First-principles data

Al$_2$Ga$_2$NP$_3$ [C2] | PBEsol | aggregate compressional wave velocity V$_P$ 7.088 km s⁻¹ | polycrystalline transverse sound velocity 3.992 km s⁻¹ | Debye temperature from elastic constants 509.9 K
IrPS [P2$_1$3] | PET-OMat-S (machine-learned potential) | volume per atom 15.4 Å3/atom
KNaLi2Be4P4 [C2/m] | r²SCAN | ω$_{max}$(Γ) of the simulation cell 675.0 cm-1 | mixing energy relative to NaLiBe$_2$P$_2$ and KLiBe$_2$P$_2$ in the P$\bar{3}$m1 structure 12.79 meV/atom
Nb$_2$Ru [P$\bar{3}$m1] | HSE06 | average DOS within approximately ±0.2 eV of the Fermi level 0.317 states/eV per atom | polycrystalline shear modulus in the Voigt-Reuss-Hill approximation 104.3 GPa | Young's modulus (Voigt–Reuss–Hill average) 273.4 GPa | elastic stiffness coefficient c$_{11}$ 372.0 GPa | elastic stiffness coefficient c$_{12}$ 162.0 GPa | elastic stiffness coefficient c$_{13}$ 186.9 GPa
ordered SrS$_{0.2}$Se$_{0.8}$ [I4/mmm] | r²SCAN | lowest zone-centre optic mode frequency (negative when imaginary) 44.43 cm-1 | direction-averaged optical dielectric constant 4.606 | mean long-wavelength refractive index 2.146 | extraordinary minus ordinary refractive index -0.001
ZnZrBi [P4/nmm] | optPBE-vdW | average DOS within approximately ±0.4 eV of the Fermi level 0.513 states/eV per atom
Al$_5$BN$_6$ [P31m], +3% uniaxial strain along [0001] | PBEsol (remark: without LO-TO splitting) | highest-frequency Γ mode without LO–TO splitting 785 cm-1
As$_7$Ca$_5$P [Cm] | PET-OMAD-S+D3(BJ) (machine-learned potential) | polycrystalline transverse sound velocity 2.902 km s⁻¹ | Debye temperature from elastic constants 336.6 K